First-principles data

formula & space group & system & functional & calculated electronic band gap [eV] & measured \\
\hline
Cs2TaOBr3Cl2 & Fmm2, no. 42 & - & HSE06 & 3.17 & - \\
MgCdZn2O4 & P-42m, no. 111 & - & GW (G₀W₀@HSE06) & 2.89 & - \\
SbTe & I4/mmm, no. 139 & - & HSE06 & 0.00 & - \\
KRbAl2Se4 & Pm, no. 6 & on the lattice of KRbAl2S4 & HISS+SOC & 4.12 & - \\
HfP2 & P4/nmm & - & LDA & 0.00 & - \\
NbTaW4 & Cmmm, no. 65 & - & PBEsol & 0.00 & - \\
Zr2Ti & I4/mmm, no. 139 & - & LDA & 0.00 & - \\
4H-zinc(II) sulfide & - & -1% uniaxial strain along [11-20] & HSE06 & 3.41 & unstrained ZnS (4H, P63mc): band gap 3.85 eV \\
Fe2Pd4CuPt & Cmmm & at 16 GPa & v2-sregTM & 0.00 & - \\
2H-barium nickel trioxide & P63/mmc, no. 194 & - & r2SCAN50 & 6.16 & - \\
SrAl2B2O7 & R32 & - & HSE06 & 6.41 & - \\
Zr6RhNi & Pm-3, no. 200 & on the lattice of Nb6RhNi & HSE06 & 0.00 & - \\
SnPb3STe2Se & Pm, no. 6 & - & optB88-vdW & 0.25 & - \\
BaTeSeS & Pmm2, no. 25 & - & r²SCAN & 0.00 & - \\
hexagonal Mn3Ge & P63/mmc & -1.2% biaxial strain in the (11-20) plane & r²SCAN & 0.00 & unstrained Mn3Ge (phase not stated): band gap 0 eV (a metal, no gap) \\
Mg3HgO4 & Pmm2, no. 25 & - & optB86b-vdW & 0.00 & - \\